Crystal & Space group & System & Functional & Remark & Substitution energy E_sub [eV] \\
\hline
TiZr2Si2 & #127 & Sc dopant on a Ti site (Sc_Ti), 1 of 6 replaced & r2SCAN+SOC & - & 0.13 \\
In9Y2La & #123 & Sn dopant on an In site (Sn_In) (site 3 of 4), 1 of 18 replaced & PET-MAD-S 1.6 (machine-learned potential) & - & 0.07 \\
MgRh3In2 & P-3m1 & Pb substituting for In, 1 in 12 & PET-OMat-S (machine-learned potential) & - & 0.95 \\
InGa7Te4S4 & P3m1 & Br substituting for Te (site 2 of 4), 1 in 12 & DFT-LDA & doubtful: it includes the strain energy of another functional's geometry & -0.41 \\
Y2GaSnGe & P21/m & Li substituting for Ga, 1 in 6 & DFT-LDA & doubtful: it includes the strain energy of another functional's geometry & 0.83 \\
IrLa6P2Se3 & #2 & Te dopant on a Se site (Te_Se) (site 2 of 2), 1 of 9 replaced & r2SCAN meta-GGA & - & 0.98 \\
MoLiS2 & #2 & Cl dopant on a S site (Cl_S) (site 3 of 4), 1 of 24 replaced & r2SCAN meta-GGA & - & 0.97 \\
chalcopyrite silver aluminum telluride & - & Ga dopant on an Ag site (Ga_Ag), 1 of 8 replaced & r2SCAN+D3(BJ)-ATM & doubtful: it includes the strain energy of another functional's geometry & 1.25 \\
AlPtHf & #190 & Pd dopant on a Pt site (Pd_Pt) (9-fold site), 1 of 12 replaced & r2SCAN meta-GGA & - & 0.91 \\
Pd2PtMn & #123 & Co dopant on a Mn site (Co_Mn), 1 of 8 replaced & r2SCAN meta-GGA & - & 1.43 \\
NiCo5Ir & #107 & Au dopant on an Ir site (Au_Ir), 1 of 5 replaced & DFT (PBEsol) & - & 0.63 \\
ordered Hf0.75Ti0.25N & #12 & O dopant on a N site (O_N) (site 1 of 5), 1 of 24 replaced & BEEF-vdW & doubtful: it includes the strain energy of another functional's geometry & -1.36 \\